Crystal	Symmetry	Functional	Result
orthorhombic Ag<sub>3</sub>Br<sub>2</sub>F	Cmc2<sub>1</sub>	r²SCAN	energy offset between the first and second valence bands 0.27 eV
orthorhombic B<sub>2</sub>C<sub>2</sub>Mo<sub>3</sub>Zr	Amm2	r²SCAN	mean Zr Bader volume 10.7 Å3; mean Mo Bader volume 12.7 Å3; mean B Bader volume 8.8 Å3; mean C Bader volume 10.8 Å3
orthorhombic CrGaNb	Amm2	r²SCAN	Drude plasma energy ħΩ_p 1.28 eV; root-mean-square Fermi velocity 1.17 ×10⁵ m/s; product of resistivity and mean free path 38.6 ×10⁻¹⁶ Ω m²; lowest free-carrier plasma energy 1.26 eV; largest intraband plasma frequency 1.30 eV; ρ × λ (best axis) 36.6 ×10⁻¹⁶ Ω m²
orthorhombic CrRh<sub>2</sub>Ti<sub>3</sub>	Cmmm	r²SCAN	width of the hyperbolic region 0.00 eV; mean ε2 over 800–2500 nm (interband only, no Drude term) 43
cubic IrLuO<sub>6</sub>Ra<sub>2</sub>	Fm-3m	r²SCAN	average Bader charge of Ra 1.62 e; average Bader charge of Lu 2.16 e; average Bader charge of Ir 2.00 e; average Bader charge of O -1.23 e
trigonal Ba<sub>3</sub>Cr<sub>2</sub>NbO<sub>9</sub>	P-3m1	r²SCAN+U	formation enthalpy -2.91 eV/atom
TiNbCo2	P4/mmm	r²SCAN	mean ε2 over 800–2500 nm (interband only, no Drude term) 27
orthorhombic Ge<sub>3</sub>La<sub>2</sub>Pd	Imm2	r²SCAN	number of electrons in occupied 4s states per Ge atom 1.3; band center ε_4s − E<sub>F</sub> of occupied Ge states -8.85 eV; number of electrons in occupied 4p states per Ge atom 2.8; band center ε_4p − E<sub>F</sub> of occupied Ge states -2.90 eV
monoclinic Cs<sub>3</sub>DyLa<sub>2</sub>Se<sub>6</sub>	C2/m	r²SCAN+rVV10	number of electrons in occupied 4p states per Se atom 4.9; centroid of the occupied Se 4p PDOS (E<sub>VBM</sub> = 0) -1.14 eV
orthorhombic CaMg<sub>4</sub>Zn<sub>2</sub>	Cmmm	r²SCAN	C<sub>11</sub> 45.8 GPa; C<sub>12</sub> 34.8 GPa; C<sub>13</sub> 40.6 GPa; C<sub>22</sub> 65.3 GPa; C<sub>23</sub> 35.2 GPa; C<sub>33</sub> 49.7 GPa
monoclinic Cu<sub>2</sub>NiSnSe<sub>4</sub> (CNTSe)	C2	r²SCAN	DOS(E<sub>F</sub>) 0.11 per eV per atom
V4AlC3 MAX phase	P63/mmc	r²SCAN	DOS(E<sub>F</sub>) 0.39 per eV per atom